Calculated properties

compound & method & distance to the nearest Ta atom (at the easiest hop's saddle) [Å] & height above the clean surface's outermost atom (at the easiest hop's saddle) [Å] & Bader charge (at the easiest hop's saddle) [e] & magnitude of its Hirshfeld spin moment (at the easiest hop's saddle) [μB] \\
\hline
isolated Hf adatom on clean Ta-terminated θ-TaN(0001) & rev-vdW-DF2 & 2.74 & 2.21 & 0.36 & 0.71 \\